First-principles data

| compound | symmetry | system | theory | remark | result |
|---|---|---|---|---|---|
| HfSb2 | I4/mcm | - | PBEsol | doubtful | Drude plasma energy (along c) 1.760 eV; resistivity times mean free path, ρλ (along c) 63.27 10⁻¹⁶ Ω m² |
| TaTiW3 intermetallic | I4mm | - | r2SCAN | doubtful | Drude plasma energy (along c) 5.220 eV |
| Ca2Zn3 | P-3m1 | - | PBEsol | doubtful | Drude plasma energy (along c) 4.051 eV |
| aluminum silicide (Al5Si) | P-62m | - | r2SCAN | doubtful | Drude plasma energy (along c) 11.73 eV; resistivity times mean free path, ρλ (along c) 5.368 10⁻¹⁶ Ω m² |
| BaLaCu2As2 | P-3m1 | - | PBEsol | doubtful | Drude plasma energy (along c) 0.968 eV; resistivity times mean free path, ρλ (along c) 116.2 10⁻¹⁶ Ω m² |
| vanadium palladium nitride (V2PdN) | R-3m | - | PBEsol | doubtful | Drude plasma energy (along c) 3.920 eV; resistivity times mean free path, ρλ (along c) 12.43 10⁻¹⁶ Ω m² |
| niobium zirconium nitride (NbZrN) | P4/nmm | - | r2SCAN | doubtful | Drude plasma energy (along c) 2.185 eV; resistivity times mean free path, ρλ (along c) 40.04 10⁻¹⁶ Ω m² |
| YTi2Ge2 | I4/mmm | - | PBEsol | doubtful | Drude plasma energy (along c) 4.415 eV |
| YTi2 | R-3m | on the lattice of YSc2 | PBEsol | doubtful | Drude plasma energy (along c) 2.092 eV |
| calcium zirconium antimonide (CaZrSb) | P4/nmm | - | r2SCAN | doubtful | Drude plasma energy (along c) 0.531 eV; resistivity times mean free path, ρλ (along c) 903.3 10⁻¹⁶ Ω m² |
| NbW2Au3 intermetallic | P4/mmm | cell parameters taken from NbW2Ir3 | PBEsol | doubtful | Drude plasma energy (along c) 5.183 eV; resistivity times mean free path, ρλ (along c) 13.20 10⁻¹⁶ Ω m² |
| MgSc2Ga | P4/mmm | - | r2SCAN | doubtful: two programs disagree under PBEsol | Drude plasma energy (along c) 3.746 eV |